formula, symmetry, case, theory, calculated band gap [eV]
NiVSi, P63/mmc, -, LDA, 0.00
tetragonal SiS2, I-42d, "+2.25% uniaxial strain along [110], other dimensions held", HSE12s, 4.38
SnGaSr2, Amm2, -, PBEsol+SOC, 0.00
RbLi2SbBr6, R-3, -, HSE06, 3.69
AlZn3, I4/mmm, -, HSE06, 0.00
W5Nb2, R-3m, +0.5% equibiaxial strain in (0001), HSE06, 0.00
AuK2F, R-3m, with the lattice vectors of Rb2AuF, PBEsol, 1.56
CdZn2SSe2, Cm, -, DD-r2SCANH, 2.53